Calculated properties

r2SCAN-D4//ωB97X-D3(BJ) predicts that the gas-phase reaction Co(acac)2 + Cl → Co(CH<sub>3</sub>C(O)CHC(CH<sub>2</sub>)O)(acac) + HCl (acac: acetylacetonate) (remark: the same calculation in ωB97M-V missed its lab check on transition metals' reaction enthalpies) has a heat of reaction ΔH at 298 K of -61.0 kJ mol⁻¹.

r2SCAN-D4//ωB97X-D3(BJ) gives the gas-phase protolysis Ti(CH3)2Cp2 + HI → Ti(CH3)Cp2I + CH4 (remark: the same calculation in ωB97M-V missed its lab check on transition metals' reaction enthalpies) a heat of reaction ΔH at 298 K of -188.0 kJ mol⁻¹.

r2SCAN-D4//ωB97X-D3(BJ) gives the exchange reaction ScBr<sub>3</sub>(g) + SiF<sub>4</sub>(g) → ScBr<sub>2</sub>F(g) + SiBrF<sub>3</sub>(g) (remark: not checked against measurements) a heat of reaction ΔH at 298 K of 45.1 kJ mol⁻¹.

CCSD(T)//ωB97X-D3(BJ) gives the exchange reaction SiBr<sub>2</sub>(CH<sub>3</sub>)<sub>2</sub>(g) + Al(CH<sub>3</sub>)<sub>3</sub>(g) → SiBr(CH<sub>3</sub>)<sub>3</sub>(g) + Al(CH<sub>3</sub>)<sub>2</sub>Br(g) (remark: not checked against measurements) a heat of reaction ΔH at 298 K of -81.4 kJ mol⁻¹.

PBE0-D3(BJ)//ωB97X-D3(BJ) predicts that the gas-phase ligand exchange Ti(CH3)Cl3 + BCl3 → TiCl4 + BCl2CH3 (remark: not checked against measurements) has a heat of reaction ΔH at 298 K of -96.4 kJ mol⁻¹.

ωB97M-V//ωB97X-D3(BJ) predicts that the gas-phase ligand exchange WH2Cl4 + BH3 → WH3Cl3 + BH2Cl (remark: not checked against measurements) has a heat of reaction ΔH at 298 K of -67.1 kJ mol⁻¹, a Gibbs free energy of the products relative to the reactants at 100 °C and 1 bar of -71.5 kJ mol⁻¹, a Gibbs free energy of the products relative to the reactants at 200 °C and 1 bar of -72.6 kJ mol⁻¹, a Gibbs free energy of the products relative to the reactants at 300 °C and 1 bar of -73.7 kJ mol⁻¹ and a Gibbs free energy of the products relative to the reactants at 400 °C and 1 bar of -74.7 kJ mol⁻¹.

RPBE//PBE0-D3(BJ) predicts that the gas-phase reaction CF2C(OH)CHC(CF3)OH → CF2CCHC(CF3)O + H2O (remark: not checked against measurements) has a ΔH<sub>rxn</sub> at 298 K of 80.1 kJ mol⁻¹.

CCSD(T)//ωB97X-D3(BJ) predicts that the gas-phase ligand exchange HfF4 + GeH4 → HfHF3 + GeH3F (remark: not checked against measurements) has a heat of reaction ΔH at 298 K of 165.5 kJ mol⁻¹.